{"formula": "tetragonal ZrO₂ in P42/nmc with La at 3.12% and Al at 3.12% of the cation sites and O vacancies at 1.56% of the O sites for charge neutrality", "case": "stress-free, one quasi-random Zr30LaAlO63 cell", "xc": "HSE06 on r2SCAN+rVV10 geometries", "remark": "the same calculation in r2SCAN+rVV10 missed its lab check", "energy relative to the polar Pca21 phase [meV per formula unit]": -13.3}
{"formula": "gaseous IrMe(CO)", "case": "name: carbonyl(methyl)iridium", "xc": "PBE0-D3(BJ)//ωB97X-D3(BJ)", "remark": "not checked against measurements", "vertical ionization energy [eV]": 7.97, "adiabatic ionization energy [eV]": 7.93, "vertical electron affinity [eV]": 0.83, "anion vertical detachment energy [eV]": 2.58}
{"formula": "aqueous cleavage of the Si-As bond of Si(OH)3-AsH2 (a cluster model of arsenic-doped silicon) by water", "case": "3 further explicit waters, in pure water, associative path", "xc": "PBE0-D3(BJ)/SMD//B3LYP-D4", "remark": "this method missed its lab check", "Gibbs energy of the reactant complex relative to the separated reactants (25 °C) [kJ/mol]": 5.8, "Gibbs energy of the first intermediate relative to the separated reactants (adduct, 25 °C) [kJ/mol]": 60.3, "Gibbs energy of the second transition state relative to the separated reactants (Si-As breaks, 25 °C) [kJ/mol]": 73.9, "Gibbs energy of the second intermediate relative to the separated reactants (with the bond broken and a new group on the center, 25 °C) [kJ/mol]": 58.1, "Gibbs energy of the product complex relative to the separated reactants (25 °C) [kJ/mol]": -58.8}
{"formula": "Mg substituting for Hf at the 180° domain wall on (010) in ferroelectric orthorhombic (Pca2_1) HfO₂", "case": "with the tetragonal pattern reversed and the polar layers in register, which is locally Pbca, charge -2, defect at (0, 0, 0) of the non-polar parent's cell, one defect per 53 Å² of wall", "xc": "PBEsol on r2SCAN+rVV10 geometries", "remark": "not checked against measurements; uncorrected for its images' field, which can attract the wall", "binding energy to the wall (positive if they attract) [eV]": 0.039, "size of its energy difference between the two domains [eV]": 0.001}
{"formula": "the gas-phase dissociation SiHCl⁻ → SiCl⁻ + H", "xc": "ωB97M-V//ωB97X-D3(BJ)", "remark": "not checked against measurements", "dissociation energy at 0 K [eV]": 3.07}
{"formula": "(2×1)-reconstructed Si(100) carrying one H on every dimer atom", "case": "etch step (*Ge)2(*SiH)SiH + HCl(g) → (*Ge)2SiHCl + *SiH2 (HCl breaking the Si-Si dimer bond; Ge in place of two of the site's Si neighbours), 1.18 nm² cell", "xc": "transition-state theory on ωB97M-V//r2SCAN+rVV10", "remark": "r2SCAN+rVV10 missed its lab check on barriers", "log10 of the rate of crossing the barrier in s⁻¹ (from the gas at 1 Torr, per free site, 25 °C)": -19.4, "log10 of the rate of crossing the barrier in s⁻¹ (from the gas at 1 Torr, per free site, 250 °C)": -9.7, "log10 of the rate of crossing the barrier in s⁻¹ (from the gas at 1 Torr, per free site, 600 °C)": -4.5, "log10 of the rate constant of crossing the barrier in s⁻¹ (from the adsorbed state, 25 °C)": -12.9}
{"formula": "Al at the Σ9 (114)[1-10] symmetric tilt grain boundary in bcc Mo", "case": "substituting for Mo 1.5 Å from the boundary plane, one solute atom per 0.84 nm²", "xc": "DFT-r2SCAN", "remark": "this method missed its lab check", "segregation energy from a substitutional site in bulk Mo (negative if bound) [eV]": 0.02}
{"formula": "aqueous-phase deprotonation step [Ta(C₃H₂O₄)(OH)₃(H₂O)] → [TaO(C₃H₂O₄)(OH)₂(H₂O)]⁻ + H⁺", "case": "ligand, in any protonation state: malonate", "xc": "PBE0-D3(BJ)/SMD//B3LYP-D4 with 12 explicit outer waters", "remark": "the same calculation in ωB97M-V/SMD missed its lab check; the method's mean absolute error on like measurements is 2.2 log units", "pKa at 25 °C": 1.7}
{"formula": "AlH3", "sg": "R-3c", "expt.": "formation enthalpy -2.73 kcal/mol (hexagonal, 298.15 K, decomposition calorimetry)", "xc": "RPBE//rev-vdW-DF2", "remark": "not checked against measurements", "formation energy [eV per atom]": 0.06}
{"formula": "non-crystalline SiO₂ with 4.1 surface OH groups per square nanometer", "case": "reaction O-H* + MoOCl4 → O-MoOCl3* + HCl at a full inhibitor layer of ethanol (bound by EtOH + OH* → C2H5O* + H2O; 3.4 per nm²), less one molecule per cell,, 1.45 nm² cell", "xc": "r2SCAN+rVV10", "remark": "not checked against measurements; an unconfirmed saddle; one patch of a glass that a learned potential made; the slab has a lower form", "transition-state energy (relative to the separated reactants) [eV]": -0.17, "activation barrier (from the adsorbed state) [eV]": 0.83, "shift of the transition-state energy by the inhibitor (inhibited less uninhibited surface, each at its best site) [eV]": 0.27}
{"formula": "Ga-P bond breaking by OH⁻(aq) in GaP modeled as a Ga(OH)₂(H₂O)-PH₂ cluster", "case": "3 further explicit waters, etchant at 1 mol/L, an alternative to the lowest path found, hydrolysis", "xc": "ωB97M-V/C-PCM//B3LYP-D4", "remark": "this method missed its lab check; the metal has fewer neighbors than in many solids, so may react far more easily than its film; the metal may hold too few waters; ωB97M-V's barriers on metals are below measured ones", "Gibbs energy barrier at 25 °C (largest rise from the reactants or any minimum reached first) [kJ/mol]": 120.7}
{"formula": "amorphous Si₃N₄ with F and NH surface densities of 4.3 and 4.3 nm⁻², respectively", "case": "etch step (*N)SiF3 + HF(g) → *NH + SiF4(g) (HF breaking the last Si-N back bond; once the site has reacted with 2 HF), at the Si that starts bonded to F at 1.57, F at 1.58, F at 1.58 and N at 1.67 Å, whose 1.67 Å bond breaks, 1.16 nm² cell", "xc": "rev-vdW-DF2//r2SCAN+rVV10", "remark": "not checked against measurements; its edge-sharing tetrahedra may be unusually reactive; one patch of a glass that a learned potential made; one site of one small amorphous model; the surface is metastable, as it has a lower form", "reaction energy (from the separated reactants to the separated products) [eV]": -0.45, "reaction energy (from the separated reactants to the adsorbed products, before desorption) [eV]": -0.71, "desorption energy of the gaseous product [eV]": 0.26}
{"formula": "C", "sg": "Fd-3m", "case": "Cu on C's site, neutral, 3 unpaired electrons, 1e20 defects/cm³", "xc": "PBEsol (partly with r2SCAN force constants) + T-matrix and Boltzmann transport", "remark": "the same calculation in r2SCAN missed its lab check; leaves out scattering by the defect's spin or reorientation; from a small supercell, whose images affect the defect strongly", "mean phonon-defect scattering rate from the mass change alone (4 THz) [ns⁻¹]": 1.1, "mean phonon-defect scattering rate from the mass change alone (6 THz) [ns⁻¹]": 9.0, "mean phonon-defect scattering rate from the mass change alone (8 THz) [ns⁻¹]": 71, "mean phonon-defect scattering rate from the mass change alone (12 THz) [ns⁻¹]": 270, "mean phonon-defect scattering rate from the mass change alone (16 THz) [ns⁻¹]": 77, "mean phonon-defect scattering rate from the mass change alone (24 THz) [ns⁻¹]": 77}
{"formula": "hexagonal CdS", "sg": "#186", "case": "(0001) I1 intrinsic stacking fault, under 3% compressive strain along the plane's normal, counting the work against that constant stress", "xc": "PBEsol on r2SCAN geometries", "remark": "not checked against measurements", "fault energy [mJ/m²]": 4.9}
{"formula": "amorphous multicomponent oxide with In, Ga and Zn cations in a mole ratio of 3:1:1", "case": "O atom (neighbours In at 2.16 Å (which has 6 O), In at 2.16 Å (4 O), In at 2.19 Å (5 O), In at 2.34 Å (6 O); 3.25 Å from the defect) at an O vacancy (charge +1; the missing O was bonded to 1 In and 3 Zn; nearest metals In at 2.1 Å, Zn at 2.2 Å, Zn at 2.5 Å, Zn at 2.7 Å and Zn at 3.3 Å)", "xc": "HSE06 on r2SCAN geometries", "remark": "not checked against measurements; a learned potential made the glass; it may ionize in a larger cell; this form is never the stable one in HSE06", "isotropic ¹⁷O hyperfine coupling [MHz]": -79.7, "principal ¹⁷O hyperfine value (smallest in size) [MHz]": -72.2, "principal ¹⁷O hyperfine value (middle in size) [MHz]": -72.7, "principal ¹⁷O hyperfine value (largest in size) [MHz]": -94.3}
{"formula": "subsurface interstitial Cl under the Ir(111) surface", "case": "1.7 Cl atoms/nm², most stable site 2.15 to 4.3 Å deep", "xc": "rev-vdW-DF2", "remark": "a whole plane shifted sideways, so it may depend on the slab's size; metastable, as a structure with a displaced host atom lies over 1 eV lower", "largest displacement of a host atom [Å]": 1.41, "strain energy of the host lattice [eV]": 7.21}